First-principles data

a CuInP2S6-type CuSbP2Se6 monolayer (uniform switching path, fixed lattice constants) was studied in DFT (PBEsol) (remark: not checked against measurements), where its ΔEsw equals 26.14 meV per 10-atom cell. Within HSE06 on r2SCAN geometries, an O atom (bonded to 4 Zn at 1.94 to 2.02 Å) (the higher in coupling of 2 such) in amorphous ternary oxide containing indium and zinc in a mole ratio of 1 to 5 (defect-free, melt-quenched sample 4) (remark: such values missed their lab check; a learned potential made the glass) is found to have a ¹⁷O quadrupole coupling C_Q (eQV_zz/h) of 1.38 MHz. Oxygen trapped by the silicon vacancy in molybdenum disilicide (MoSi2) in I4/mmm (O with 2 Si and 1 Mo neighbors) was studied in DFT (r2SCAN), where its shortest O-Si interatomic distance equals 1.84 Å, its shortest O-Mo interatomic distance equals 2.10 Å and its distance from O to the nearest ideal Si lattice site (vacant) equals 0.87 Å. An O atom (neighbours Ga at 1.79 Å (which has 4 O), In at 2.08 Å (6 O), In at 2.19 Å (6 O)) in amorphous InGaZnO4 (cooled at 3 K/ps) (defect-free, quenched sample 7, 1 eV broadening, energy scale calibrated to ZnO's measured peak) was studied in r2SCAN with half a core hole (remark: not checked against measurements; a learned potential made the glass), where its O K-edge XANES peak height (absolute cross section, peak 1 of 4) equals 0.87 Mb, its σ_peak (O K-edge, 2nd of 4 peaks) equals 0.89 Mb, its O K-edge XANES intensity at the top of peak 3 of 4 (as a cross section) equals 0.81 Mb and its cross section at the 4th of 4 maxima in the O K-edge XANES equals 0.78 Mb.